Calculated properties

With r2SCAN+rVV10, we obtain for the band of the C-C stretch of CH bonded to two C and Hf (the lower in wavenumber of 2 such; one mode per cell) at the reacting site before the step O-Hf(C5H5)(OH)2* + H2O → O-Hf(OH)3* + CpH (earlier: HfCp(NMe2)3 binds at O-H and loses NMe2 as HNMe2, then H2O replaces the grafted group's NMe2 with OH, releasing HNMe2 (twice)) on OH-terminated α-cristobalite SiO$_{2}$(101) with 4.9 single Si-OH groups per nm² (1.6 nm² per periodic cell) (remark: such values missed their lab check in r2SCAN+rVV10) a band position (harmonic approximation) of 1144 cm^-1 and a harmonic frequency with H replaced by D of 1085 cm^-1.